Co1 Cu2 Ni2 in No. 164 by v2-sregTM => net spin moment 0.56 Bohr magnetons per atom
Ag1 Na1 S1 in No. 67 by DFT-LDA (remark: doubtful: it includes the strain energy of another functional's geometry) => heat of formation -0.61 eV atom⁻¹
B2 Ir1 in No. 59, at 10 gigapascals by DFT (PBEsol) => atomic volume 9.1 Å³ per atom
Ba1 Lu1 O8 P2 in No. 164, at 4 gigapascals by HSE12s+SOC => density of states N(E) averaged over approximately EF ± 0.4 eV 0.582 states/eV per atom
Nb3 Ta4 W1 in No. 123, -0.8% axial strain in the [100] direction by DFT (r2SCAN) => atomic volume 17.7 Å³ per atom
O2 Sr1 in No. 139, at 3 gigapascals by DFT (r2SCAN) (remark: doubtful) => hole effective mass (harmonic mean over directions) 2.359 m_0
Au1 Ga1 in No. 11, in the unit cell of AuAl by HISS => density of states N(E) averaged over approximately EF ± 0.2 eV 0.216 states/eV per atom
Cu1 In2 Ni2 in No. 164, under biaxial strain of -1.5% in the (0001) plane by DFT (r2SCAN) => density of states N(E) averaged over approximately EF ± 0.2 eV 0.562 states/eV per atom, E(ε) − E(0) 4.822 meV atom⁻¹, ⟨σ∥⟩ (tension positive) -3.213 GPa